Computed values

formula & system & theory & remark & ETS relative to the separated reactants [eV] & energy barrier with respect to the adsorbed state [eV] & ΔETS, inhibited minus uninhibited surface, each at its best site [eV] \\
\hline
non-crystalline SiO2 with 4.1 surface OH groups per square nanometer & reaction O-H* + Mo(PhEt)2 → O-Mo(PhEt)(PhEt·H)* (Mo(PhEt)2 = bis(ethylbenzene)molybdenum) at a full inhibitor layer of trimethoxy(propyl)silane (bound by Si(nPr)(OMe)3 + H* → SiC5H13O2* + CH4O; 2.8 per nm²), less one molecule per cell,, surface cell area 1.45 nm² & rev-vdW-DF2//r²SCAN+rVV10 & not checked against measurements; an unconfirmed saddle; one patch of a glass that a learned potential made; the slab has a lower form & 0.90 & 1.72 & 0.95 \\